Calculated properties

Within r²SCAN, Zr₂Pt₂S₂Te₅Se (No. 8) (remark: doubtful: it includes the strain energy of another functional's geometry) is found to have a formation energy referenced to the Pm phases of ZrPtSSe₃ and ZrPtSTe₃ of 25.62 meV/atom.

Within r²SCAN, Zr₂Pt₂S₂Te₃Se₃ (No. 8) (remark: doubtful: it includes the strain energy of another functional's geometry) is found to have a formation energy referenced to the Pm phases of ZrPtSSe₃ and ZrPtSTe₃ of 24.23 meV/atom.

Within DFT-LDA, ZrPtSTeSe₂ (No. 8) (remark: doubtful: it includes the strain energy of another functional's geometry) is found to have a formation energy referenced to the Pm phases of ZrPtSSe₃ and ZrPtSTe₃ of 17.35 meV/atom.